Simulation summary

When the reaction Ta(NtBu)(NMe2)3 → C10H26N4Ta* + H* (by C-H scission; Ta(NtBu)(NMe2)3 = (tert-butylimido)tris(dimethylamido)tantalum) at a full inhibitor layer of butanethiol (bound by BuSH → C4H9* + S* + ½ H2; 2.7 per nm²) on bare W(110) surface (1.48 nm² cell) is calculated with r²SCAN+rVV10, the dTS(C–H), reacting atoms is 1.53 angstrom, the dTS(H–W), reacting atoms is 2.16 angstrom and the dTS(C–W), reacting atoms is 3.48 angstrom.

When the reaction HfCpCl3 → C5H4Cl3Hf* + H* (by C-H scission; HfCpCl3 = trichloro(cyclopentadienyl)hafnium) at a full inhibitor layer of butanethiol (bound by BuSH → C4H9S* + ½ H2; 5.7 per nm²), less one molecule per cell, on bare Ru(0001) surface (1.57 nm² cell) is calculated with r²SCAN+rVV10 (remark: an unconfirmed saddle), the dTS(C–H), reacting atoms is 1.55 angstrom, the dTS(H–Ru), reacting atoms is 1.69 angstrom and the dTS(C–Ru), reacting atoms is 2.10 angstrom.

When the reaction Ru(tmm)(CO)3 → C7H5O3Ru* + H* (by C-H scission; Ru(tmm)(CO)3 = tricarbonyl(trimethylenemethane)ruthenium) at a full inhibitor layer of 3-hexyne (bound by hexyne → C6H9* + ½ H2; 3.3 per nm²), less one molecule per cell, on bare Mo(110) (1.54 nm² cell) is calculated with r²SCAN+rVV10 (remark: an unconfirmed saddle), the dTS(C–H), reacting atoms is 1.26 angstrom, the dTS(H–Mo), reacting atoms is 2.02 angstrom and the dTS(C–Mo), reacting atoms is 2.56 angstrom.

We ran r²SCAN+rVV10 on the reaction HfCp(NMe2)3 → C11H22HfN3* + H* (by C-H scission; HfCp(NMe2)3 = (cyclopentadienyl)tris(dimethylamido)hafnium) at a full inhibitor layer of 3-hexyne (bound by hexyne → C6H9* + ½ H2; 2.7 per nm²), less one molecule per cell, on bare Cu(111) surface (1.48 nm² cell) (remark: an unconfirmed saddle; the inhibitors move aside, over an unknown barrier) and found that its dTS(C–H), reacting atoms is 1.93 angstrom, its dTS(H–Cu), reacting atoms is 1.70 angstrom and its dTS(C–Cu), reacting atoms is 2.85 angstrom.